DFT results

Fe8Ni (space group #194) was studied in DFT-r2SCAN, where its magnetic moment per atom equals 2.5 μ_B/atom.
Within DFT-r2SCAN, Rh3Te8 (space group P21/c) is found to have a magnetic moment per atom of 0.0 μ_B/atom.
Within r²SCAN+rVV10, a Ca5P3(10-12) slab (space group #193) is found to have a work function of 2.9 eV.
Within DFT-r2SCAN, Co6Ni6H5 (space group #164) is found to have an atomic volume of 8 Å³/atom.
CuMnOSe (space group #13) was studied in r²SCAN+rVV10, where its mass per unit volume equals 5.27 g/cm^3, its decomposition energy (negative if stable) equals 127 meV per atom, its cohesive energy Ec equals 4.29 eV per atom and its density of states at the Fermi level equals 0.28 per eV per atom.
Within r²SCAN+U, GeV2O4 (space group Fd-3m) is found to have a ΔEf of -2.1 eV per atom.
VSiF7 (space group #15) was studied in r²SCAN+U+rVV10, where its ΔEf equals -3.2 eV per atom.
LiBa6Ru2Nb8O30 (space group #38) was studied in DFT-r2SCAN, where its magnetic moment per atom equals 0.0 μ_B/atom.
Cu2HgRuSe4 (space group #4) was studied in r²SCAN+rVV10, where its atomic volume equals 20 Å³/atom.
LaNbSe4 (space group #15) was studied in r²SCAN+rVV10, where its magnetic moment per atom equals 0.0 μ_B/atom.
Within DFT-r2SCAN, KOsO3 (space group #148) is found to have a shear modulus μ of 31 GPa and a tensile modulus of 84 GPa.
chalcopyrite BeSnP2 was studied in DFT-r2SCAN, where its atomic volume equals 20 Å³/atom.
FeRhAl2 (space group #123) was studied in DFT-r2SCAN, where its maximum magnetic moment on an individual atom equals 2.21 μ_B and its energetic preference for ferromagnetism over the lowest-lying alternative ordering equals -47 meV per magnetic atom.
Within DFT-r2SCAN, ZnScO (space group P21/c) is found to have a ΔEf of -2.2 eV per atom.
Within r²SCAN+U, a FeIn2AlO6(10-10) slab (space group #187) is found to have a surface energy of 1.2 J m-2.
NiTiSiO5 (space group #14) was studied in r²SCAN+U, where its mass per unit volume equals 3.98 g/cm^3 and its decomposition energy (negative if stable) equals 27 meV per atom.
Within r²SCAN+rVV10, Pb3Se4 (space group #5) is found to have a ΔEf of -0.5 eV per atom.
Within r²SCAN+rVV10, MgSn2Sb2 (space group I41/amd) is found to have a magnetic moment per atom of 0.0 μ_B/atom.
Within r²SCAN+rVV10, Tm2GeTe4 (space group Pnma) is found to have a ΔEf of -1.1 eV per atom.
NiWSiO6 (space group #9) was studied in r²SCAN+U, where its mass per unit volume equals 6.16 g/cm^3 and its decomposition energy (negative if stable) equals 85 meV per atom.
AlRuO4 (space group #13) was studied in r²SCAN+U, where its K0 equals 236 GPa.
Ti2NbCdC2 (space group #194) was studied in DFT-r2SCAN, where its K0 equals 152 GPa.
Within r²SCAN+rVV10, ZnBe2Se3 (space group #9) is found to have a magnetic moment per atom of 0.0 μ_B/atom.
Sr2ON2 (space group #141) was studied in DFT-HSE06, where its computed smallest direct gap equals 1.55 eV.